Q: What does r2SCAN+rVV10 give for a C atom (bonded to H, O and 2 C) of intact adsorbed iPrOH on pristine RuAl(110) (adsorbed at an areal density of 1.00/nm²)?
A: The bond length C-H is 1.10 Å, the bond length C-O is 1.46 Å, the bond length C-C is 1.51 Å and the height above the adsorbate-free surface's top heavy atom is 3.2 Å.

Q: What does transition-state theory on rev-vdW-DF2//r2SCAN+rVV10 (no better than guessing on published processes) give for the initial uptake of (ethylcyclopentadienyl)(pyrrolyl)ruthenium after the inhibitor bis(dimethylamino)dimethylsilane (100 Pa; a layer with a one-molecule gap in each cell wherever it stays, which leaves SiOCH with none) on adsorbate-free Ru(0001) against model SiOCH (methylated a-SiO2, 2.8 Si-bound CH3 and 1.4 OH per square nanometre) (at 10 Pa precursor) (remark: this method missed its lab check on sticking probabilities; first steps on ideal surfaces, not a film's selectivity; one patch of a glass that a learned potential made; the slab may have a lower form; this approach missed its lab check on selectivity; uptake on Ru(0001) is rough)?
A: The log10 of the uptake rate on Ru(0001) over that on SiOCH (250 °C) is 5.4 and the log10 of the uptake rate on Ru(0001) over that on SiOCH (350 °C) is 3.9.

Task: estimate the DFT (PBEsol) result for an anatase cell of 8 TiO2 units with 1 of its titanium atoms replaced by silicon ((001)-oriented film under 0% biaxial strain, space group P-42m, axes of the ideal anatase cell with a ≤ b) (remark: not checked against measurements).
Answer: lattice constant a 3.728 Å, lattice constant b 3.728 Å, lattice constant c 9.486 Å and volume per formula unit 32.97 Å³

Q: What does transition-state theory on HSE06-D3(BJ)//r2SCAN+rVV10 give for the etch step (*Si)3Si• + CF3I(g) → (*Si)3SiI + CF3(g) (the dangling bond taking I from CF3I) on (111)-oriented silicon in which every top surface atom carries one H atom (periodic slab with a lateral area of 1.15 nm²) (remark: this method missed its lab check on barriers; a barrierless path may exist; semilocal DFT tends to lower or remove radicals' barriers)?
A: The log10 of the rate of crossing the barrier in s⁻¹ (from the gas at 1 Torr, per free site, 25 °C) is 0.6, the log10 of the rate of crossing the barrier in s⁻¹ (from the gas at 1 Torr, per free site, 250 °C) is 1.1, the log10 of the rate of crossing the barrier in s⁻¹ (from the gas at 1 Torr, per free site, 600 °C) is 1.6, the log10 of the rate constant of crossing the barrier in s⁻¹ (from the adsorbed state, 25 °C) is 6.0, the log10 of the rate constant of crossing the barrier in s⁻¹ (from the adsorbed state, 250 °C) is 8.9 and the log10 of the rate constant of crossing the barrier in s⁻¹ (from the adsorbed state, 600 °C) is 10.4.

Task: estimate the harmonic transition-state theory on r2SCAN+rVV10//rev-vdW-DF2 result for MoCl* → Mo* + Cl* on Mo(110) (remark: the same calculation in rev-vdW-DF2 missed its lab check on barriers).
Answer: log10 of the forward rate constant in s⁻¹ (200 °C) 11.8, log10 of the forward rate constant in s⁻¹ (300 °C) 12.0, log10 of the forward rate constant in s⁻¹ (400 °C) 12.1 and log10 of the backward rate constant in s⁻¹ (300 °C, per site at unit coverages) 9.3

Task: estimate the ωB97M-V//ωB97X-D3(BJ) result for the gas-phase ion-pair formation e⁻ + MoCp(CO) → Mo(CO)⁺ + Cp⁻ + e⁻ (remark: not checked against measurements; a ground state's spin is unsure).
Answer: thermochemical threshold energy at 0 K 8.48 eV

Task: estimate the DD-r2SCAN result for the Ir_Ga defect in CuAu-I ordered GaInAs2 (P-4m2, #115) (μ_tot(q = +1) = 1 μB, μ_tot(q = 0) = 2 μB) (remark: the spin is unsure; from an extrapolated curve; such barriers missed their lab check, and real ones can be far lower).
Answer: classical capture barrier from the configuration-coordinate curves (hole capture at charge 0) 0.18 eV

Q: What does optB88-vdW//r2SCAN+rVV10 give for the reaction Hf(NMe2)4 → C8H23HfN4* + H* (by C-H scission; Hf(NMe2)4 = tetrakis(dimethylamido)hafnium) at a full inhibitor layer of pyridine (bound by pyridine → C5H4N* + ½ H2; 4.7 per nm²), less one molecule per cell, on bare Cu(111) slab (lateral cell area: 1.48 nm²) (remark: not checked against measurements; from a constrained structure, not a true saddle)?
A: The transition-state energy (relative to the separated reactants) is 0.32 eV and the activation barrier (from the adsorbed state) is 1.49 eV.